Calculated properties

compound, symmetry, method, isotropic aggregate VP [km s⁻¹], shear sound speed (polycrystalline) [km s⁻¹], θD from the mean sound velocity [K]
In3Al3P3SbAs2, #6, r²SCAN, 5.167, 2.901, 328.2